First-principles data

Crystal; Space group; Case; Method; Result
InH3O3; P63/m; -; PBEsol; ε(0) 6.6
TlInAl2Br8; P-1, triclinic; 2D slab, 1 layer; rev-vdW-DF2; "mean nearest-neighbour distance 2.632 Å; z_max − z_min of the atomic positions 3.080 Å; unit-cell edge length a 7.594 Å; b 8.127 Å"
Ir5CoAl6; Cmmm, orthorhombic; (010) slab, 6.4 Å film; LDA; "DOS within ~0.2 eV of EF 0.621 states/eV per atom; maximum spin magnetic moment on a single atom 0.004 Bohr magnetons"
Si7C; R3, rhombohedral; -; LDA; formation energy per atom 0.26 eV atom⁻¹
ordered MoS0.25Se1.75; P3m1, trigonal; neutral V_Se defect (site 6 of 7), 36-atom cell; LAK; "calculated largest eigenvalue gap in the neighborhood of the Fermi level 0.424 eV; calculated energy of the lowest unoccupied state relative to the highest occupied state 0.424 eV"
Li2AgAl; F-43m, cubic; (110) slab, 8.8 Å film; PBE; DOS within ~0.2 eV of EF 0.309 states/eV per atom
L12 Fe3Ni; -; (111) slab, 6.0 Å film; EAM (force field); specific surface energy 1.62 J/m^2
Al2NP; P3m1, trigonal; (11-20) slab, 3.5 Å film; r2SCAN; ionization potential (IP) 5.97 eV
O1-CoO2; P-3m1; sheet, 2 layers; PBE+D3(BJ); "DOS within ~0.2 eV of EF 0.749 states/eV per atom; spin polarization near EF -79.65 %; maximum spin magnetic moment on a single atom 0.746 Bohr magnetons"
ordered Hf0.5Zr0.5O2; Pmn2_1, orthorhombic; Sc_Zr defect, 1 in 4; r2SCAN; "calculated largest eigenvalue gap in the neighborhood of the Fermi level 4.293 eV; calculated energy of the lowest unoccupied state relative to the highest occupied state 0.000 eV"
TiSnPtSe6; Cm, monoclinic; 2D slab, 2 layers; LDA; E_vac − E_CBM 5.16 eV
Si2GeC; P-4m2, tetragonal; -; PBE; V/N 15.3 Å^3/atom